Q: What does rev-vdW-DF2 give for the HBr/NiAl(110) adsorption system with a bare substrate (associative (non-dissociative) adsorption at 1.08 nm⁻²) (remark: the same calculation in r2SCAN+rVV10 missed its lab check; at best metastable, as a reacted form is lower in r2SCAN+rVV10)?
A: The electronic adsorption energy ΔE_ads, exothermic negative is -0.29 eV.

Q: What does optB86b-vdW give for a 5-layer stack of WSe2 in AbA BcB CaC AbA BaB stacking (sites lettered from the bottom, anions in capitals) (remark: not checked against measurements)?
A: The calculated E_gap is 1.1 eV.

Q: What does r2SCAN-D4/SMD//B3LYP-D4 give for the reaction in water in which H2O2, acting with NH3, oxidizes the Ge–Si bond of Ge(SiH3)(OH)2-SiH3 (a molecular model of SiGe) (+3 explicit H2O, [preassociated etchant] = 1 M, stepwise oxidation) (remark: this method missed its lab check; the change with temperature is unreliable; ωB97M-V's barriers for Ge and SiGe are far above those from measured etch rates)?
A: The log10 k (Eyring, per bond, k in s⁻¹, 80 °C, 1 M preassociated etchant) is 5.5.

Q: What does r2SCAN give for W on the Ni site at the (110) twin boundary in MnP-type NiSi (0.68 nm² per solute atom) (remark: not checked against measurements)?
A: The min E_seg vs. substitutional solute in bulk NiSi (E_seg < 0: segregation favored) is -0.42 eV.